Computed values

[LAK on r2SCAN geometries] non-crystalline In–Ga–Zn oxide with [In]:[Ga]:[Zn] = 1:3:6, nearest metal to an H on metal at an O vacancy holding one H (charge +1) (remark: such values missed their lab check; a learned potential made the glass; some sites include a lasting rearrangement of the glass): max abs(C_Q) of ⁷¹Ga for 13 sites with Ga as that atom = 27.9 MHz, 1σ width of the distribution of ⁷¹Ga quadrupolar coupling magnitudes C_Q over 13 sites where that atom is gallium = 6.5 MHz
[HSE06 on r2SCAN geometries] amorphous oxide of In and Ga in the atomic ratio 2:1, metal with a share of the trapped electrons at interstitial H (charge -1; with two electrons trapped on metals) (remark: such values missed their lab check; a learned potential made the glass; most sites may ionize in a larger cell; some sites aren't minima in HSE06; most sites include a lasting rearrangement of the glass; most sites are probably less stable than at charge +1): mean absolute ⁷¹Ga NQCC (C_Q) across 10 sites where that atom is Ga = 18.3 MHz, minimum absolute ⁷¹Ga quadrupolar coupling constant C_Q among 10 sites where that atom is Ga = 6.0 MHz, max abs(C_Q) of ⁷¹Ga for 10 sites with Ga as that atom = 33.8 MHz, 1σ width of the distribution of ⁷¹Ga quadrupolar coupling magnitudes C_Q over 10 sites where that atom is gallium = 8.9 MHz
[LAK on r2SCAN geometries] non-crystalline In–Ga–Zn oxide with [In]:[Ga]:[Zn] = 2:1:2, nearest metal to an H on metal at an O vacancy holding one H (charge +1) (remark: such values missed their lab check; a learned potential made the glass; some sites include a lasting rearrangement of the glass): max abs(C_Q) of ⁷¹Ga for 9 sites with Ga as that atom = 26.0 MHz, 1σ width of the distribution of ⁷¹Ga quadrupolar coupling magnitudes C_Q over 9 sites where that atom is gallium = 6.9 MHz
[r²SCAN] amorphous oxide of In and Ga in the atomic ratio 1:5, metal with a share of the trapped electrons at an O vacancy (charge 0) (remark: such values missed their lab check; a learned potential made the glass; some sites include a lasting rearrangement of the glass): mean absolute ⁷¹Ga NQCC (C_Q) across 50 sites where that atom is Ga = 22.0 MHz, minimum absolute ⁷¹Ga quadrupolar coupling constant C_Q among 50 sites where that atom is Ga = 9.2 MHz, max abs(C_Q) of ⁷¹Ga for 50 sites with Ga as that atom = 35.3 MHz, 1σ width of the distribution of ⁷¹Ga quadrupolar coupling magnitudes C_Q over 50 sites where that atom is gallium = 6.0 MHz, mean absolute ⁷¹Ga quadrupolar coupling constant C_Q for the 40 GaO_3 sites = 22.5 MHz, mean absolute ⁷¹Ga quadrupolar coupling constant C_Q for the 10 GaO_4 sites = 20.3 MHz
[HSE06 on r2SCAN geometries] amorphous In-Ga-Zn oxide (In:Ga:Zn = 1:4:1), nearest metal to an H on metal at an O vacancy holding two H (charge +2) (remark: such values missed their lab check; a learned potential made the glass; some sites include a lasting rearrangement of the glass): mean absolute ⁷¹Ga NQCC (C_Q) across 7 sites where that atom is Ga = 21.0 MHz, minimum absolute ⁷¹Ga quadrupolar coupling constant C_Q among 7 sites where that atom is Ga = 16.8 MHz, max abs(C_Q) of ⁷¹Ga for 7 sites with Ga as that atom = 26.4 MHz, 1σ width of the distribution of ⁷¹Ga quadrupolar coupling magnitudes C_Q over 7 sites where that atom is gallium = 3.2 MHz
[r²SCAN] amorphous Ga-Zn oxide (Ga:Zn = 1:5), metal with a share of the trapped electrons at interstitial H (charge -1; with two electrons trapped on metals) (remark: such values missed their lab check; a learned potential made the glass; some sites may ionize in a larger cell; most sites include a lasting rearrangement of the glass; most sites are probably less stable than at charge +1): mean absolute ⁷¹Ga NQCC (C_Q) across 11 sites where that atom is Ga = 22.3 MHz, minimum absolute ⁷¹Ga quadrupolar coupling constant C_Q among 11 sites where that atom is Ga = 8.8 MHz, max abs(C_Q) of ⁷¹Ga for 11 sites with Ga as that atom = 28.6 MHz, 1σ width of the distribution of ⁷¹Ga quadrupolar coupling magnitudes C_Q over 11 sites where that atom is gallium = 5.5 MHz
[r²SCAN] non-crystalline In–Ga–Zn oxide with [In]:[Ga]:[Zn] = 1:3:2, metal atom (of those within 4 Å) whose 1s level changes most at an O vacancy (charge +2) (remark: such values missed their lab check; a learned potential made the glass; some sites include a lasting rearrangement of the glass): mean absolute ⁷¹Ga NQCC (C_Q) across 14 sites where that atom is Ga = 28.4 MHz, minimum absolute ⁷¹Ga quadrupolar coupling constant C_Q among 14 sites where that atom is Ga = 7.4 MHz, max abs(C_Q) of ⁷¹Ga for 14 sites with Ga as that atom = 63.5 MHz, 1σ width of the distribution of ⁷¹Ga quadrupolar coupling magnitudes C_Q over 14 sites where that atom is gallium = 15.2 MHz
[HSE06 on r2SCAN geometries] amorphous In-Ga-Zn oxide (In:Ga:Zn = 2:1:3), nearest metal to an H on metal at interstitial H (charge -1) (remark: such values missed their lab check; a learned potential made the glass; some sites include a lasting rearrangement of the glass; most sites probably have a lower form): mean absolute ⁷¹Ga NQCC (C_Q) across 5 sites where that atom is Ga = 14.9 MHz, minimum absolute ⁷¹Ga quadrupolar coupling constant C_Q among 5 sites where that atom is Ga = 8.6 MHz, max abs(C_Q) of ⁷¹Ga for 5 sites with Ga as that atom = 26.6 MHz, 1σ width of the distribution of ⁷¹Ga quadrupolar coupling magnitudes C_Q over 5 sites where that atom is gallium = 7.2 MHz